Task: estimate the r2SCAN result for IrLa4S2Se in P2/m.
Answer: cell length a 7.389 angstrom, lattice parameter b 4.170 angstrom, c-axis lattice parameter 7.473 angstrom, density 6.842 g/cc, mean nearest-neighbor separation 2.929 angstrom and ∠(a, c) of the conventional cell 110.1 °

Q: What does PBEsol give for AuCuSO in R3m (on the lattice of LaCuSO)?
A: The density of electronic states g(E) within roughly 0.2 eV on either side of the Fermi level is 0.639 states/eV per atom and the mean Fermi speed is 2.956 10⁵ m/s.